DFT results

[a learned potential, on a structure that the potential relaxed and DFT didn't] TlKSe (space group #189): equilibrium volume V0 from ML force field relaxation only (no DFT relaxation) = 31.29 Å³ per atom, MLIP formation energy (MLIP-relaxed structure, no DFT relaxation) = -0.777 eV atom⁻¹, ML-potential decomposition energy (negative if stable, structure relaxed by the potential and not by DFT) = 45 meV/atom
[HSE06] Pb3(AsO4)2 (space group R-3m): calculated minimum vertical gap between the valence and conduction bands = 4.44 eV
[HSE06] Ag2Te3 (space group C2/c): calculated E_gap = 0.6 eV
[r2SCAN] RbLiO (space group P4/nmm): electron band mass = 0.43 m_e
[PBEsol] RuTh₂ (space group #140): total magnetic moment per atom = 0.0 μB/atom
[r2SCAN] CaPd2Cd2 (space group I4/mmm): solar absorptance αs (flat surface) = 30 %, −ε′/ε″ (633 nm) = 0.99, 633 nm reflectivity = 69 %, visible light transmittance of a film 10 nm thick = 38 %, reflectance difference between polarizations at 633 nm = 0 points, principal plasma energy ratio ħω_p,mid/ħω_p,max = 1
[PET-MAD, harmonic (on a structure that the potential relaxed and DFT didn't)] β-PtO2 (space group Pnnm): lowest Γ-point optical phonon frequency from a machine-learned potential (negative if imaginary) = 177 cm^-1, maximum phonon frequency at Γ from a machine-learned interatomic potential (no NAC) = 732 cm^-1, MLIP-predicted frequency of the softest cell-doubling mode (negative for an unstable mode) = 98 cm^-1, MLIP minimum phonon frequency ω_min (negative if imaginary, otherwise 0) = 0 cm^-1, highest phonon wavenumber calculated with a machine-learning force field = 746 cm^-1, mean phonon frequency ⟨ω⟩ (MLIP) = 417 cm^-1; vs experiment: PtO2 (α, P-3m1): highest zone-centre phonon 560 cm⁻¹ (Eg, highest of Raman-active modes only, Raman scattering)
[r2SCAN] Ir₂Tc (space group #139): total magnetic moment per atom = 0.0 μB/atom
[r²SCAN+rVV10] AuKF₄ (space group #140): largest Brillouin scattering figure of merit n⁷p²/ρv = 161 10⁻⁹ m² s/kg, mean refractive index change per unit pressure = 13.63 10⁻³ per GPa, max. stress optical coefficient (SOC) = 25.5 per TPa, highest AO figure of merit for longitudinal acoustic waves = 14.29 10⁻¹⁵ s³/kg
[r2SCAN] AcCuO2 (space group R-3m): atomic volume = 20 Å³ per atom
[r2SCAN] Sn₂CuTl₃S₆ (space group #173): total magnetic moment per atom = 0.0 μB/atom
[r2SCAN] AgNaAs₂S₄ (space group #1): atomic volume = 22 Å³ per atom
[r2SCAN] hexagonal Ni₃N: atomic volume = 10 Å³ per atom
[r2SCAN] CaSn2P2 (space group R-3m): E_form = -0.6 eV atom⁻¹
[PBEsol] Zn₂Mg₂KP₃ (space group #166): largest principal effective mass of holes = 4.01 m_e, hole DOS mass = 1.15 m_e, VB1–VB2 splitting at the VBM = 0.00 eV, smallest separation ΔE_min to the next band for near-edge hole states = 0.00 eV, Nv*K* (electrons) = 2.8
[B3LYP] Chevrel-phase Mo₃Li₂S₄: total magnetic moment per atom = 0.0 μB/atom
[r²SCAN+rVV10] KAuMoO4 (space group C2/c): atomic volume = 18 Å³ per atom
[r²SCAN+rVV10] Bi₂Ca₂Sr (space group #164), temperature: 300: highest principal lattice thermal conductivity (LTC) at 300 K from an r2SCAN phonon BTE calculation = 2.75 W/(m K), smallest principal value of the lattice thermal conductivity tensor at 300 K from the Boltzmann transport equation with r²SCAN = 2.50 W/(m K), highest-to-lowest directional ratio of lattice thermal conductivity κl at 300 K obtained by solving the BTE with r2SCAN force constants = 1.10, isotropic average of the lattice thermal conductivity tensor at 300 K without isotopic disorder (phonon Boltzmann equation, r2SCAN meta-GGA) = 2.59 W/(m K), r2SCAN BTE mode-averaged phonon linewidth normalized by frequency at 300 K = 1.7 %, phonon mean free path at 50% cumulative lattice thermal conductivity at 300 K (BTE, r2SCAN) = 46.7 nm
[HSE06] ZnMgSi₂O₆ (space group #61): calculated minimum vertical gap between the valence and conduction bands = 5.96 eV
[r2SCAN] TlRb₃F₆ (space group #14): high-frequency dielectric constant = 2.13, lowest zone-centre optical mode frequency = 29 cm^-1, max. Gamma-point phonon frequency (incl. LO/TO splitting) = 449 cm^-1
[r²SCAN+rVV10] TlIrLi₂H₆ (space group #148): mean refractive index change per unit pressure = 35.44 10⁻³ per GPa, max. stress optical coefficient (SOC) = 70.7 per TPa, highest AO figure of merit for longitudinal acoustic waves = 91.63 10⁻¹⁵ s³/kg, largest Brillouin scattering figure of merit n⁷p²/ρv = 1323 10⁻⁹ m² s/kg
[r2SCAN] Cs₂SbI₅ (space group #123): atomic volume = 53 Å³ per atom
[PBE0] Nb₃K₃RbSbO₁₂ (space group #166): calculated minimum vertical gap between the valence and conduction bands = 5.76 eV, calculated band gap with SOC = 5.61 eV, density = 4.48 g/cm^3
[r²SCAN, for the best-conducting or the mean polarisation] NiScP (space group #187): lowest plasmon energy for the most conductive or the average polarisation = 18.43 eV
[r²SCAN+rVV10] IrSrK (space group #164): atomic volume = 44 Å³ per atom
[r²SCAN+rVV10] PbBiAs (space group P3m1): atomic volume = 30 Å³ per atom
[r²SCAN+rVV10] Ir₂Lu₂Ge (space group #71): transport spin polarization (negative if minority spins dominate) = 0.0 %, rms electron velocity at the Fermi level = 5.29 10⁵ m/s, smallest unscreened plasma frequency for any polarisation direction = 3.44 eV, resistivity × mean free path (ρλ) = 13.6 10⁻¹⁶ Ω m², best-axis ρλ product = 8.6 10⁻¹⁶ Ω m², highest ρλ among the transport axes = 24.1 10⁻¹⁶ Ω m²
[r2SCAN] AlNbO4 (space group F-43m): calculated E_gap = 5.5 eV
[r²SCAN+rVV10] Ru₂Y₂I (space group #194): ωp (maximum over directions) = 2.63 eV, ωp,mid/ωp,min = 4.5
[r2SCAN] Na₂S₄O₆·2H₂O (space group #5): atomic volume = 13 Å³ per atom
[r²SCAN+rVV10] Sr₅Sb₂O₂ (space group #55): density = 4.77 g/cm^3, decomposition energy (negative if stable) = 36 meV/atom, E_coh = 4.41 eV atom⁻¹
[r²SCAN+rVV10] GaNaTeSe (space group #9): E_form = -0.8 eV atom⁻¹